Computed values

According to PBEsol (partly with r²SCAN force constants) + T-matrix and Boltzmann transport, the point defect C_N in β-trisilicon tetranitride (2c (on the threefold axis) N site, charge +1, C relaxed off the site, no free-carrier scattering, 1e20 defects/cm³) (remark: the same calculation in r2SCAN missed its lab check on dopants that give free carriers; the defect's scattering is probably a little low; this method makes the pure crystal's conductivity far too high) has a κL (⊥ c, 300 K) of 84.2 W/mK and a lattice contribution to the thermal conductivity in the c direction at room temperature of 168 W/mK. According to HSE, Ga on Al's site next to a vacancy of N in wurtzite AlN (space group P63mc) (charge -2, spin 1/2, about Cs symmetry, nucleus: N with 4 Al at 1.86 to 1.94 Å, 3.55 Å from the atom with the most spin, mean of 2 alike) has a p-orbital spin population in the atom's PAW sphere of 0.029 electrons. At the PBEsol ΔSCF on r²SCAN+rVV10 geometries level, a surface O atom (bonded to 2 Hf, and to Ga of the adsorbate; 0.3 Å below the adsorbate-free surface's top heavy atom) beside intact adsorbed GaMe3 on bare monoclinic HfO2(001) (coverage 0.95 per nm²) (remark: its lab check passed, but had no case like this; the surface is metastable, as it has a lower form) shows an O 1s binding energy (referenced to the vacuum level of the adsorbate-free surface, calibrated to one measured line) of 535.67 eV and an O 1s chemical shift referenced to the substrate's own O 1s line of -0.51 eV. At the PBEsol ΔSCF on HSE06 geometries level, an O atom (bonded to 3 Hf at 2.06 to 2.12 Å; 3.3 Å from the defect's centre; 1.8 Å into the amorphous HfO2 from the interface) at interstitial O (charge -2; 1.1 Å into the amorphous InGaZnO4 from the interface) in a stack of a-HfO2 on a-InGaZnO4 (remark: atoms' shifts narrowly missed their lab check; one small model of the interface; includes a wider rearrangement of the stack; atoms move off their sites) shows an O 1s core-level shift (CLS) referenced to the same atom in the defect-free cell of -0.36 eV, a contribution of initial-state effects to the oxygen 1s XPS shift compared with the same atom without the defect of -0.42 eV and a final-state contribution to the O 1s core-level shift relative to the same atom without the defect of 0.06 eV.